Calculated properties

r²SCAN gives Rh5SiZr2 (space group #55) an average interband contribution to Im(ε) in the 800–2500 nm range of 26.

r²SCAN gives SeTa2 (space group #12) an average interband contribution to Im(ε) in the 800–2500 nm range of 42.

r²SCAN gives CuSi2Sr (space group #62) an average interband contribution to Im(ε) in the 800–2500 nm range of 19.

r²SCAN gives Al8Ir2Mo (space group #71) an average interband contribution to Im(ε) in the 800–2500 nm range of 15.

r²SCAN predicts that CPdTi2 (space group #166) has an average interband contribution to Im(ε) in the 800–2500 nm range of 38.

r²SCAN gives InPd5Sc2 (space group #55) an average interband contribution to Im(ε) in the 800–2500 nm range of 28.

r²SCAN gives Ag2CuPt (space group #25) an average interband contribution to Im(ε) in the 800–2500 nm range of 29.

r²SCAN gives Pd5Sc3 (space group #65) an average interband contribution to Im(ε) in the 800–2500 nm range of 35.

r²SCAN gives Ga3TiZn3 (space group #166) an average interband contribution to Im(ε) in the 800–2500 nm range of 31.

r²SCAN gives GePd6Pt (space group #65) an average interband contribution to Im(ε) in the 800–2500 nm range of 58.

r²SCAN gives CuGa3Ir (space group #12) an average interband contribution to Im(ε) in the 800–2500 nm range of 28.

r²SCAN predicts that Ni4P4Zr5 (space group #87) has an average interband contribution to Im(ε) in the 800–2500 nm range of 34.

r²SCAN gives Hf2NiSi2 (space group #12) an average interband contribution to Im(ε) in the 800–2500 nm range of 28.

r²SCAN predicts that OsSiTi (space group #46) has an average interband contribution to Im(ε) in the 800–2500 nm range of 26.

r²SCAN gives CrFeRh4Ga2 (space group P4/mmm) an average interband contribution to Im(ε) in the 800–2500 nm range of 31.

r²SCAN gives CuMg3Y4 (space group #123) an average interband contribution to Im(ε) in the 800–2500 nm range of 27.